First-principles data

Compound & Symmetry & Functional & Remark & CBM effective mass [m_e] \\
\hline
InAl2YO6 & R-3 & r²SCAN & - & 0.40 \\
Ga4BP5 & I-4m2 & AM05 & - & 0.35 \\
Hf3TeSe8 & R-3m & HSE06 & - & 0.47 \\
Al2In6P5As3 & Cm & r²SCAN & - & 0.09 \\
CuLaO2 & P6_3/mmc & AM05 & - & 0.85 \\
SrYAgSSe2 & Cmcm & PBEsol & - & 0.64 \\
AgCs5Br4 & I4/mmm & r2SCAN-L & - & 0.47 \\
Zn2CdRbKSe4 & Cm & TASK & - & 0.35 \\
Bi2Se2ICl & Cm & rVV10 & - & 0.36 \\
InSbGeS4 & R3m & rVV10 & - & 0.36 \\
CdZnH2O2F2 & Pm & mTASK & - & 0.43 \\
In2YCsBr6 & R3 & HSE06 & - & 1.13 \\
Cd3LiRbO4 & Cm & PBEsol & - & 0.21 \\
Zn3CdSe3Te & Pmm2 & LDA+U & - & 0.07 \\
GaBiAg2O4 & P-3m1 & MS-B86bl & - & 0.36 \\
Lu4O4H3F & Pm & OFR2 & doubtful & 1.48 \\
CuNa4CsO2Se & P4/mmm & r2SCAN+D3(BJ) & - & 0.71 \\
MgAg2GeO4 & I-4 & optB88-vdW & - & 0.27 \\
Al2In3P4As & Imm2 & r²SCAN & - & 0.16 \\
Sc2MgSiO6 & R3 & MGGAC & - & 2.61 \\
ScGe2SbSe2S3 & Cm & PBEsol & doubtful & 0.21 \\
Cu6SnWSeS7 & R3m & PBEsol & - & 0.11 \\
SnBa3Te4 & Pm-3m & r²SCAN & - & 0.16 \\
KCsBr2 & Fm-3m & PBEsol & - & 0.31 \\
Zn2ScSbS5O & P1 & AM05 & - & 1.14 \\
Ga2BP3 & I-4m2 & AM05 & - & 0.33 \\
CdMg5TeS2Se3 & Pmm2 & PBEsol & - & 0.28 \\
Ga4HgP4Se & R3m & r²SCAN & - & 0.11 \\
KNa4H5 & R-3m & r2SCAN+SOC & doubtful & 0.57 \\
VCu2NaSe4 & P-42m & BLYP & - & 3.00 \\
Zn3SnS4 & I-42m & r²SCAN & - & 0.47 \\
CdMgO2 & I-42d & MVS & - & 0.29 \\